First-principles data

Task: estimate the ωB97X-D3(BJ) result for the gas-phase protolysis Cu(P(CH3)3)Cp + CH3OH → Cu(P(CH3)3)(CH3O) + CpH.
Answer: d(Cu-C) for the reacting bond of reactant 1 2.22 angstrom, BO_Mayer(Cu–C) of the reacting bond in reactant 1 1.34, net charge on the Cu atom in reactant 1 by Hirshfeld partitioning 0.28 e, length of the reacting H–O bond in the second reactant 0.96 angstrom and H-O Mayer BO (reacting bond, reactant 2) 0.98

Task: estimate the ωB97X-D3(BJ) result for the gas-phase metathesis [Cu(acac)2] + Al(C2H5)3 → [Cu(C2H5)(acac)] + Al(C2H5)2(acac) (acac: acetylacetonate).
Answer: newly formed Cu–C bond distance in product 1 1.92 angstrom, Cu-C Mayer BO (bond formed, product 1) 0.99, Hirshfeld charge q(Cu) in the first product 0.56 e, Al-O bond length in the second product (bond formed by the reaction) 1.85 angstrom, Mayer's bond order for the new aluminum-oxygen bond in the second-listed product 1.35 and partial atomic charge of aluminum in the second product (Hirshfeld method) 0.49 e